Simulation summary

Q: What does RPBE give for the (011̄3) face of trigonal Co₄Fe₃Ge₂ [P3̄m1]?
A: The work function is 4.57 eV.